First-principles data

bare (100) face of TiN, N atom (in C4H12NSi; bonded to 2 C and Si, and to Ti of the surface) of the adsorbed product of the step SiH2(NEt2)2 → SiH2(NEt2)* + NEt2*, surface coverage 0.86 nm⁻² by r2SCAN ΔSCF on r2SCAN+rVV10 geometries (remark: its lab check passed, but had no case like this; the program warned about the relaxation's electronic state; the product may have lower forms; the hole is probably overscreened in this small cell) → core-level N 1s binding energy (from the Fermi level, calibrated to one measured line) 400.04 eV, core-level N 1s binding-energy shift (relative to the substrate's own line) 2.82 eV, final-state (screening) part of the N 1s shift (relative to the substrate's own line) 1.48 eV
hydroxylated m-HfO2(001) slab with 7.6 bridge-bonded OH per nm² of surface, N atom (bonded to 2 C and Hf, and to Hf of the surface; one of 2 alike) of intact adsorbed Hf(NMe2)4, surface coverage 0.95 nm⁻² by PBEsol ΔSCF on r2SCAN+rVV10 geometries (remark: its lab check passed, but had no case like this; at best metastable, as a reacted form is lower) → core-level N 1s binding energy (from the vacuum level of the adsorbate-free surface, calibrated to one measured line) 402.80 eV